With r2SCAN, we obtain for rhombohedral gallium (Ga) (R-3m, no. 166) a D$_{calc}$ of 5.332 g/cm³, a mean distance to the closest neighbouring atom of 2.520 Å, a lattice parameter along the a axis of 7.005 Å, a c of 18.39 Å and a mean first-shell distance ⟨R⟩ for the Ga site of 2.631 Å. Measurements on Ga (orthorhombic, Cmce) find a density of 5.904 g/cm³ (302.8 K, solid).